zircon-type HfSiO4 (+0.5% uniaxial deformation along [001]) was studied in B3PW91, where its calculated minimum vertical band gap equals 7.846 eV, its E(ε) − E(0) equals 0.284 meV/atom and its uniaxial stress (+ tensile, − compressive) equals 2.020 GPa. AlTlHgSeTe3 (P1) was studied in HSEsol, where its calculated minimum vertical band gap equals 1.109 eV. Within TASK, Ga2InSb3 (Imm2) is found to have a calculated minimum vertical band gap of 0.462 eV. Within MS-PBEl, SnSi3 (R3m) is found to have a calculated minimum vertical band gap of 0.832 eV.